First-principles data

GaMg2PN4 (space group Pmn2_1), (001) plane strained biaxially by +0.8%
functional: r²SCAN+D3(BJ)
E_strain: 1.592 meV atom⁻¹
half-trace of the in-plane stress tensor (compression negative): 2.896 GPa

indium orthovanadate (InVO4) (space group Cmcm), (100) plane strained biaxially by +0.75%
functional: DFT-LDA
E_strain: 0.505 meV atom⁻¹
half-trace of the in-plane stress tensor (compression negative): 0.813 GPa

indium(II) sulfide (InS) (space group Pnnm), (100) plane strained biaxially by -0.5%
functional: r²SCAN
E_strain: 0.242 meV atom⁻¹
half-trace of the in-plane stress tensor (compression negative): -0.311 GPa

ZnMg5Te6 (space group P-31m), uniaxial strain ∥ [0001]: +2%
functional: GGA-PBEsol
E_strain: 2.390 meV atom⁻¹
σ (uniaxial, tension positive): 1.388 GPa

Sc2MgGeO6 (space group P-3m1), biaxially strained by +1.6% in the (0001) plane, cell otherwise fixed
functional: LDA+SOC
E_strain: 5.932 meV atom⁻¹
half-trace of the in-plane stress tensor (compression negative): 5.057 GPa

diarsenic triselenide (As2Se3) (space group C2/m), uniaxial strain ∥ [100]: -1.5%
functional: PET-OMat-S+D3(BJ) (machine-learned potential)
E_strain: 0.703 meV atom⁻¹
σ (uniaxial, tension positive): -0.689 GPa

cubic Na3Sb (space group Fm-3m), +2.25% biaxial strain in the (001) plane, other dimensions held
functional: DFT-LDA
E_strain: 2.669 meV atom⁻¹
half-trace of the in-plane stress tensor (compression negative): 1.127 GPa

FeMnNb4Ta4 (space group Cmmm), under uniaxial strain of +2.4% in the [010] direction, other dimensions fixed
functional: GGA-PBEsol
remark: doubtful
E_strain: 9.558 meV atom⁻¹

ZnAlAsS (space group R3m), -1.2% biaxial strain in the (0001) plane
functional: PBEsol+D3(BJ)
E_strain: 3.189 meV atom⁻¹
half-trace of the in-plane stress tensor (compression negative): -1.974 GPa

ordered NbAs0.25P0.75 (space group C2), (001) plane strained biaxially by -1.5%
functional: PET-OMat-S (machine-learned potential)
E_strain: 9.667 meV atom⁻¹
half-trace of the in-plane stress tensor (compression negative): -6.414 GPa

InGa6P5As2 (space group R3m), -2.25% uniaxial strain along [11-20], other dimensions held
functional: r²SCAN
E_strain: 5.432 meV atom⁻¹
σ (uniaxial, tension positive): -3.640 GPa

orthorhombic bismuth metasilicate (space group Cmc2_1), +2.4% shear deformation between [001] and [010]
functional: r²SCAN
E_strain: 1.221 meV atom⁻¹
stress in shear: 1.185 GPa

AlInCuLiTe4 (space group I-4), uniaxial strain ∥ [110]: +3%
functional: GGA-PBEsol
E_strain: 3.759 meV atom⁻¹
σ (uniaxial, tension positive): 1.349 GPa

HfSeH2 (space group R3m), (0001) plane strained biaxially by -0.75%
functional: r²SCAN
E_strain: 1.286 meV atom⁻¹
half-trace of the in-plane stress tensor (compression negative): -2.337 GPa

discandium carbide (Sc2C) (space group P-3m1), (0001) plane strained biaxially by +1%
functional: PET-OMat-S (machine-learned potential)
E_strain: 2.469 meV atom⁻¹
half-trace of the in-plane stress tensor (compression negative): 2.171 GPa

Al2InP2Sb (space group P3m1), (0001) plane strained biaxially by +3.6%
functional: PET-OMAD-S (machine-learned potential)
E_strain: 22.73 meV atom⁻¹
half-trace of the in-plane stress tensor (compression negative): 3.923 GPa